Computed values

According to DFT (LDA), HfSeH$_{2}$ (R3m) has an E$_{f}$ of -0.94 eV per atom.
According to SevenNet-0 (machine-learned potential), La$_{2}$YScO$_{6}$ (R3) has an E$_{f}$ of -3.48 eV per atom.
At the hybrid DFT (HSE06) level, VWGe$_{4}$ (C2/m) shows an E$_{f}$ of -0.05 eV per atom.
According to MACE-MPA-0 (machine-learned potential), CaMnRhP2 (I-4m2) has an E$_{f}$ of -0.92 eV per atom.
According to hybrid DFT (HSE06), CaMgBiH (P4/nmm) has an E$_{f}$ of -0.61 eV per atom.
According to PET-OMat-S (machine-learned potential), Sr3HfTi2Pt6 (Cmmm) has an E$_{f}$ of -0.82 eV per atom.
According to hybrid DFT (HSE06), Pb$_{5}$SSe$_{3}$Te (R3m) has an E$_{f}$ of -0.56 eV per atom.
According to DFT (r2SCAN), KSrSb (P6$_{3}$/mmc) has an E$_{f}$ of -0.98 eV per atom.
At the PET-OMat-S (machine-learned potential) level, BAl3P2As2 (Pmm2) shows an E$_{f}$ of -0.30 eV per atom.
At the GAM level, SrPd$_{4}$Ag (F-43m) shows an E$_{f}$ of -0.26 eV per atom.
At the PET-OMat-S (machine-learned potential) level, SnGeSi (P3m1) shows an E$_{f}$ of 0.11 eV per atom.
At the hybrid DFT (HSE06) level, TiRh$_{2}$Zn (Pmmm) shows an E$_{f}$ of -0.97 eV per atom.
According to DFT (r2SCAN), In3SbTe2 (P-3m1) has an E$_{f}$ of -0.30 eV per atom.
According to MS1, Nb3Si5As (C2) has an E$_{f}$ of -0.41 eV per atom.
At the r2SCAN+D3(BJ)-ATM level, K$_{2}$OsO$_{2}$Cl$_{4}$ (I4/mmm) shows an E$_{f}$ of -1.52 eV per atom.
At the hybrid DFT (HSE06) level, TiWGe$_{4}$ (F222) shows an E$_{f}$ of -0.14 eV per atom.